Computed values

* RhTe2 [Pnnm]: PBEsol, fully quasi-harmonic PBEsol orientation-averaged coefficient of linear thermal expansion α at 300 K in the full quasiharmonic approximation 7.3 ppm/°C
* Mo2Ti3Si3C [No. 193]: PBEsol PBEsol orientation-averaged coefficient of linear thermal expansion α at 300 K in the full quasiharmonic approximation 6.7 ppm/°C, fraction of the positive thermal expansion canceled by negative-Grüneisen modes at 300 K (PBEsol) 0.0 %
* ZnAg [No. 62]: PBEsol, fully quasi-harmonic PBEsol orientation-averaged coefficient of linear thermal expansion α at 300 K in the full quasiharmonic approximation 24.4 ppm/°C
* Ga8Ir4Ru4La [No. 139]: PBEsol PBEsol orientation-averaged coefficient of linear thermal expansion α at 300 K in the full quasiharmonic approximation 10.2 ppm/°C, fraction of the positive thermal expansion canceled by negative-Grüneisen modes at 300 K (PBEsol) 0.0 %
* Hf5Si3C [No. 193]: PBEsol PBEsol orientation-averaged coefficient of linear thermal expansion α at 300 K in the full quasiharmonic approximation 7.8 ppm/°C, fraction of the positive thermal expansion canceled by negative-Grüneisen modes at 300 K (PBEsol) 0.0 %, PBEsol thermal expansion mismatch with 8 × 10⁻⁶/K (average linear coefficient from 300 to 1000 K) 0.2 ppm/°C
* SrPtP [P63/mmc]: PBEsol, fully quasi-harmonic PBEsol orientation-averaged coefficient of linear thermal expansion α at 300 K in the full quasiharmonic approximation 10.9 ppm/°C
* Mo2NiB2 [Immm]: PBEsol PBEsol orientation-averaged coefficient of linear thermal expansion α at 300 K in the full quasiharmonic approximation 6.0 ppm/°C, fraction of the positive thermal expansion canceled by negative-Grüneisen modes at 300 K (PBEsol) 0.0 %
* Ir2PaP2 [No. 164]: PBEsol PBEsol orientation-averaged coefficient of linear thermal expansion α at 300 K in the full quasiharmonic approximation 6.6 ppm/°C, fraction of the positive thermal expansion canceled by negative-Grüneisen modes at 300 K (PBEsol) 0.0 %, magnitude of the PBEsol mean coefficient of linear thermal expansion α_L at 300 K 6.4 ppm/°C
* Tm2Cd5Zn2 [C2/m]: PBEsol PBEsol orientation-averaged coefficient of linear thermal expansion α at 300 K in the full quasiharmonic approximation 21.9 ppm/°C, fraction of the positive thermal expansion canceled by negative-Grüneisen modes at 300 K (PBEsol) 0.0 %, mismatch between the PBEsol mean linear thermal expansion coefficient at 300 K and 21 × 10⁻⁶ K⁻¹ 1.9 ppm/°C
* Pa3P4 [No. 220]: PBEsol PBEsol orientation-averaged coefficient of linear thermal expansion α at 300 K in the full quasiharmonic approximation 7.6 ppm/°C, fraction of the positive thermal expansion canceled by negative-Grüneisen modes at 300 K (PBEsol) 0.0 %
* AlTi2B2 [No. 187]: PBEsol, fully quasi-harmonic PBEsol orientation-averaged coefficient of linear thermal expansion α at 300 K in the full quasiharmonic approximation 6.7 ppm/°C
* Be3ThLa2Si3 [No. 194]: PBEsol PBEsol orientation-averaged coefficient of linear thermal expansion α at 300 K in the full quasiharmonic approximation 7.9 ppm/°C, fraction of the positive thermal expansion canceled by negative-Grüneisen modes at 300 K (PBEsol) 0.0 %, PBEsol thermal expansion mismatch with 8 × 10⁻⁶/K (average linear coefficient from 300 to 1000 K) 0.6 ppm/°C